{"formula": "Q³ α-cristobalite SiO₂(101) surface (4.9 SiOH nm⁻²)", "case": "band of the O-H stretch of weakly hydrogen-bonded OH bonded to Si (the lower in wavenumber of 2 such; one mode per cell) at the reacting site before the step O-HfCl3* + NH3 → O-HfCl2(NH2)* + HCl (earlier: HfCl4 binds at O-H and loses Cl as HCl), 1.6 nm² cell", "xc": "rev-vdW-DF2", "mean length of the stretching bonds [Å]": 0.981}
{"formula": "NH₂/H-terminated Si(100)-(2×1) (one of each per dimer, all NH₂ on the same side of the dimer row)", "case": "band of the Si-N stretch of NH2 bonded to Si (mixed with the motion of the slab's own bonds; 3 modes per cell) at the reacting site before the step N-H* + MoO2Cl2 → N-MoO2Cl* + HCl, 1.2 nm² cell", "xc": "GGA-PBEsol", "mean length of the stretching bonds [Å]": 1.751}